Compound & Symmetry & Functional & Result \\
\hline
ZrTi3O8 & C222 & HSE06 & high-frequency dielectric constant 4.89; min ω$_{opt}$(Γ) 53 1/cm; maximum zone-center phonon frequency with LO-TO splitting 872 1/cm \\
trigonal Ti$_{2}$SeS$_{3}$(0001) surface & P$\bar{3}$m1, no. 164 & r²SCAN+rVV10 & E$_{vac}$ − E$_{F}$ 5.84 eV \\
orthorhombic HgBaK$_{2}$Sb$_{2}$ & Pmc2$_{1}$, no. 26 & PBE0 & computed minimum vertical gap between the valence and conduction bands 0.70 eV; density ρ 4.91 g/cc \\
orthorhombic Mg$_{2}$SrN$_{2}$(102) surface & Pnma, no. 62 & r²SCAN & surface energy 0.98 J/m² \\